DFT results

Q: What does HSE06 hybrid DFT give for the complex formed by Sc at the Ga position and a missing Ga atom in GaN (charge -2, spin 1/2, about C1 symmetry, nucleus: Ga with 4 N at 1.92 to 1.96 Å, 1.92 Å from the atom with the most spin, the lower in isotropic coupling's size of 2 such) (remark: the isotropic part lacks core polarization)?
A: The smallest-magnitude principal value of the ⁶⁹Ga hyperfine tensor is -99.8 MHz, the intermediate-magnitude principal value of the ⁶⁹Ga hyperfine tensor is -103 MHz and the largest-magnitude principal value of the ⁶⁹Ga hyperfine tensor is -103 MHz.